bare anatase TiO2(101), recoil ejection of O from the surface, single trajectory, topmost O bonded to 2 Ti atoms of the slab and given 9.947 eV of kinetic energy along the outward normal, 1.16 nm² supercell, T = 0 K | r2SCAN molecular dynamics | upward displacement of the O atom at 70.17 fs 3.56 angstrom